Calculated properties

r2SCAN+rVV10//rev-vdW-DF2 run on loss of one H atom from adsorbed CH3N(CH2)CH2CH2N(CH3)CH3 to the Al/Ni-terminated NiAl(110) surface, leaving CH3N(CH)CH2CH2N(CH3)CH3* and H* (remark: the same calculation in rev-vdW-DF2 missed its lab check) finished: activation barrier relative to the adsorbed reactant = 0.67 eV
hybrid DFT (HSE06) run on a Si dangling bond (backed by three O) with Al in place of the Si near the interface of SiO2 on Si(001), 3.1 Å into the amorphous SiO2 from interface 1 (remark: one site in one model; a hybrid's energy for a metal is a doubtful reference; not checked against measurements) finished: passivation reaction energy (negative if exothermic) exchanging atoms with fcc Al and Si (Fermi level at mid-gap of Si) = -1.70 eV
B2GP-PLYP-D3(BJ)//ωB97X-D3(BJ) run on gaseous ZrO, name: zirconium monoxide (remark: a ground state's spin is unsure) finished: singlet–triplet electronic energy gap (ET − ES) = 0.09 eV
optB88-vdW//r2SCAN+rVV10 run on amorphous SiO2 with 4.1 OH per nm², reaction CF3C2H4SH → C3H4F3S* + H* (by S-H scission, opening one of the surface's Si-O bonds), 1.45 nm² cell (remark: not checked against measurements; one patch of a glass that a learned potential made; the slab has a lower form) finished: reaction energy to the adsorbed products, relative to the separated reactants = -0.51 eV
r2SCAN + a Boltzmann size-effect model run on L21 AgAuZn2, J ∥ [1-10] on (110), single crystal, Fuchs-Sondheimer-type diffuse surfaces with p = 0 (remark: not checked against measurements; its bulk resistivity comes from a calculation that missed its lab check) finished: line resistivity at 295 K (5 nm CD, aspect ratio 1) = 24.6 micro-ohm cm, line resistivity at 295 K (10 nm CD, aspect ratio 1) = 15.3 micro-ohm cm, line resistivity at 295 K (20 nm CD, aspect ratio 1) = 10.7 micro-ohm cm
r2SCAN on r2SCAN+rVV10 geometries run on a vacancy of O at the 180° domain wall on (100) in polar orthorhombic (Pca21) HfO2, with the tetragonal pattern kept and the polar layers in register, charge 0, defect at (0.25, 0.25, 0.25) of the non-polar parent's cell, 4-fold O site, one defect per 51 Å² of wall, wall moving with oxygen staying in its cation tetrahedron (remark: not checked against measurements; the fixed cell favours places midway through a step; depends on the cell's width) finished: energy barrier for the domain wall to step through the defect in the easier direction = 0.287 eV, Ea for the wall step through the defect, harder direction = 0.323 eV, overall barrier to wall passage through the defect, lower-barrier direction = 0.372 eV, Ea for domain-wall motion past the defect (overall, hard direction) = 0.411 eV
DFT-PBEsol run on Ca2Ni12As7 (space group P-6), cell and coordinates from the r²SCAN meta-GGA finished: ballistic conductance per unit area across the (0001) plane = 0.606 ×10¹⁵ S/m², ballistic conductance per unit area across the (10-10) plane = 0.316 ×10¹⁵ S/m², ballistic conductance per unit area across the (11-20) plane = 0.313 ×10¹⁵ S/m², ballistic conductance per unit area across the (10-11) plane = 0.566 ×10¹⁵ S/m²
rev-vdW-DF2 run on reaction Ru(acac)2(CO)2* → Ru(acac)(CO)2* + acac* on Ru(0001) precovered with 1.9 acac per nm², 1.59 nm² cell, acac: acetylacetonate (remark: this method missed its lab check on clean surfaces' barriers; a lower path may have been missed; any barrier to entering the layer is left out; DFT didn't follow the whole path) finished: apparent activation barrier, referenced to the gas-phase reactant = -1.28 eV
transition-state theory on rev-vdW-DF2//r2SCAN+rVV10 (no better than guessing on published processes) run on clean Ru(0001) vs. β-Si3N4(0001) (6.0 OH/nm², 6.0 NH/nm²), initial uptake of bis(ethylcyclopentadienyl)ruthenium with no inhibitor, p_precursor = 10 Pa (remark: this method missed its lab check on sticking probabilities; first steps on ideal surfaces, not a film's selectivity; the slab has a lower form; this approach missed its lab check on selectivity; uptake on Ru(0001) may be too high) finished: decimal log of the ratio of uptake rates on Ru(0001) and on OH-terminated Si3N4 at 150 °C = 22.0, decimal log of the ratio of uptake rates on Ru(0001) and on OH-terminated Si3N4 at 250 °C = 17.6, decimal log of the ratio of uptake rates on Ru(0001) and on OH-terminated Si3N4 at 350 °C = 14.6
hybrid DFT (HSE06) run on 3C-SiC (space group F-43m), F on C's site, in its lowest form at each charge (remark: not checked against measurements) finished: change in charged-state formation energy at EF = VBM, q = +2, hydrostatic ΔV/V = -1.5% = 108 meV, change in charged-state formation energy at EF = VBM, q = +2, hydrostatic ΔV/V = +1.5% = -112 meV, strain-induced change in formation energy of the defect in charge state +2 with the Fermi level at the valence band maximum, most favourable orientation, (001) biaxial strain of +2% = 56 meV, ΔE_form (+1% strain, uniaxial stress ∥ [110], q = +2, EF at VBM, most stable orientation) = 22 meV
DFT (r2SCAN) run on indium gallium oxide (amorphous, 1 In per 5 Ga), Ga atom (neighbours O at 1.81, 1.86, 1.87 and 1.89 Å; nearest metal Ga at 2.89 Å; 4.01 Å from the defect) at an O vacancy (charge +1; the missing O was bonded to 3 Ga; nearest metals Ga at 1.2 Å, Ga at 1.8 Å, Ga at 3.3 Å, Ga at 3.6 Å and Ga at 3.6 Å) (remark: a learned potential made the glass; this form is never the stable one in HSE06) finished: l = 0 component of the spin population in the atom's PAW augmentation sphere = 0.021 electrons, p spin population ρp inside the atom's PAW sphere = 0.018 electrons, d component of the site-projected spin magnetisation (PAW sphere) = 0.001 electrons
ωB97M-V//ωB97X-D3(BJ) run on gaseous MoF(OH)⁻, sextet, anion of: fluoro(hydroxo)molybdenum (remark: the doublet is spin-contaminated, so the true gap may differ much; a ground state's spin is unsure) finished: relative electronic energy of the doublet (sextet = 0) = 0.39 eV
hybrid DFT (HSE06) run on oxygen vacancy (V_O) close to the interface between amorphous HfO2 and amorphous Al2O3, d = 1.9 Å from interface 2 into a-Al2O3, first shell 3 Al / 1 Hf (remark: one site in one model; a metastable level; a nearby site is lower; a lower state of another sort isn't counted; not converged with the cell's size; a lower structure may be missing; this method missed its lab check; includes rebonding) finished: energy of the vertical +1 → +2 charge transition level measured from the valence band edge of amorphous HfO2 = 2.43 eV, reorganisation energy released in charge state +2 after vertical charge transition from +1 = 2.05 eV, ΔQ (+2/+1) = 5.0 amu^½ Å
optB88-vdW//rev-vdW-DF2 run on SiH3SiH2* on Ni–Si-terminated NiSi(111) with 1.9 preadsorbed Cp groups per nm², 1.54 nm² surface supercell (remark: the same calculation in rev-vdW-DF2 missed its lab check on clean surfaces) finished: ΔE_form (ref. SiH4(g) and H2(g)) = -1.16 eV
r2SCAN molecular dynamics run on Si3N4, recoiling N atom, β-Si3N4 structure, on a threefold axis, bonded to 3 Si, 182-atom cell at 0 K, kicked along [0.03 -0.27 0.24 1], 41° from pointing at a bonded neighbour, on a line that passes 0.9 Å from the N atom 2.7 Å ahead (remark: not checked against measurements; from the kinematics of one head-on collision with a free atom) finished: E_min of Xe ions to transfer Ed (any surviving defect) = 47.1 eV, knock-on threshold Eth (incident electron energy, any stable defect) = 95.7 keV
RPBE//rev-vdW-DF2 run on CH3CH* + O* → CH2CH* + OH* step on the (321) surface of Mo (remark: not checked against measurements) finished: reaction energy for separately adsorbed reactants and products = 0.07 eV